Computed values

| compound | method | remark | log10 of an upper bound on the rate constant in cm³ molecule⁻¹ s⁻¹ (100 °C, high-pressure limit) | log10 of an upper bound on the rate constant in cm³ molecule⁻¹ s⁻¹ (200 °C, high-pressure limit) | log10 of an upper bound on the rate constant in cm³ molecule⁻¹ s⁻¹ (300 °C, high-pressure limit) | log10 of an upper bound on the rate constant in cm³ molecule⁻¹ s⁻¹ (400 °C, high-pressure limit) |
|---|---|---|---|---|---|---|
| abstraction reaction SiH3N(CH3)2 + Br → SiH2N(CH3)2 + HBr in the gas phase | collision-limit rate theory on CCSD(T)//ωB97X-D3(BJ) | this method's rates of abstraction were about tenfold off measurements; no saddle was found, and the real rate may be far lower | -9.7 | -9.5 | -9.5 | -9.4 |
| ligand redistribution Zr(CH3)3Cl(g) + Al(CH3)3(g) → Zr(CH3)4(g) + Al(CH3)2Cl(g) | collision-limit rate theory on PBE0-D3(BJ)//ωB97X-D3(BJ) | not checked against measurements; no saddle was found, and the real rate may be far lower | -14.9 | -13.6 | -12.7 | -12.0 |
| insertion reaction Ta(CH3)3Cl2 + SiF2 → Ta(SiClF2)(CH3)3Cl in the gas phase | collision-limit rate theory on r²SCAN-D4//ωB97X-D3(BJ) | the same calculation in ωB97M-V missed its lab check on rates; no saddle was found, and the real rate may be far lower; may be far slower at low pressure | -9.5 | -9.5 | -9.4 | -9.4 |
| ligand redistribution CuI(g) + AlH(CH3)2(g) → CuH(g) + Al(CH3)2I(g) | collision-limit rate theory on ωB97M-V//ωB97X-D3(BJ) | not checked against measurements; no saddle was found, and the real rate may be far lower; the pair may be trapped as a complex | -10.5 | -10.4 | -10.3 | -10.2 |